Simulation summary

With optB88-vdW//r2SCAN+rVV10, we obtain for the reaction Hf(MeCp)2Me(OMe) → C14H19HfO* + H* (by C-H scission; Hf(MeCp)2Me(OMe) = methoxo(methyl)bis(methylcyclopentadienyl)hafnium) at a full inhibitor layer of pyridine (bound by pyridine → pyridine*; 2.5 per nm²), less one molecule per cell, on pristine Ru(0001) (1.57 nm² cell) (remark: not checked against measurements) a ΔE_rxn (separated reactants → adsorbed products) of -1.77 eV. With rev-vdW-DF2, we obtain for the reaction MoCl5* + SiH3* → MoCl4* + SiH3Cl* on Mo(110) (remark: this method puts whole depositions too far uphill) a reaction energy for separately adsorbed reactants and products of -0.37 eV. With r2SCAN+rVV10, we obtain for the reaction Si-O + CH3OH → Si-OCH3 + H-O of one molecule with one Si-O bond in SiO₂ with an amorphous structure (mean over 3 typical bonds) (remark: this method missed its lab check on reaction energies; a learned potential made the glass) a product-state energy with the free molecule plus empty glass as the zero of energy (negative = more stable) of 0.54 eV.